Compound & System & Method & Remark & Result \\
\hline
HCOO(ads) → HCO(ads) + O(ads) on the Ru(10$\bar{1}$5) surface & - & rev-vdW-DF2 & not checked against measurements & ΔE$_{r}$ (each adsorbed species calculated separately) -0.19 eV \\
pristine Mo(110) & reaction Mo(CO)6 → Mo(CO)5* + CO* at a full inhibitor layer of trimethylamine (bound by NMe3 → C3H8N* + ½ H2; 3.3 per nm²), less one molecule per cell,, supercell area of 1.54 nm² & r2SCAN+rVV10 & not checked against measurements; the inhibitors move aside, over an unknown barrier & ΔE$_{r}$ for forming the adsorbed products from the non-interacting reactants -5.07 eV \\